Computed values

[DFT (PBEsol)] HfTiSn2O8 (space group P3m1, No. 156) (remark: doubtful: the cell and its end members may not have kept one structure): mixing energy relative to HfTi3O8 and HfSn3O8 in the P3m1 structure = -22.77 meV per atom
[MACE-MPA-0 (machine-learned potential)] HfTi2SnO8 (space group P3m1, No. 156) (remark: doubtful: the cell and its end members may not have kept one structure): mixing energy relative to HfTi3O8 and HfSn3O8 in the P3m1 structure = -17.62 meV per atom